First-principles data

crystal  symmetry  system  theory  remark  top optical phonon [cm⁻¹]
P2Se5  Fdd2  on the lattice of As2Se5  r2SCAN meta-GGA  without LO-TO splitting  406
KNa2POS3  Cm  -  r2SCAN meta-GGA  without LO-TO splitting  1025
ordered ZnSe0.5Te0.5  P3m1  at 0.5 GPa  PET-MAD-S 1.6+D3(BJ) (machine-learned potential)  without LO-TO splitting  242
PtLaAs  I4_1md  +3% biaxial strain in the (110) plane  r2SCAN meta-GGA  without LO-TO splitting  208